Calculated properties

Within r2SCAN+rVV10, the etch step *MoI2 + *I → MoI3(g) (the Mo is an adatom, and takes I from the terrace) on Mo(110) with a terrace I coverage of 0.9 nm⁻² (1.12 nm^2 surface supercell) is found to have a r(Mo-I) at the TS, bond formed of 3.82 Å, a Mo–I distance at the saddle point, shorter of two bonds broken by the reaction of 2.83 Å, a r‡(Mo-I), longer of two cleaved bonds of 3.82 Å and a lower bound on the imaginary frequency of the transition state of 38 cm^-1.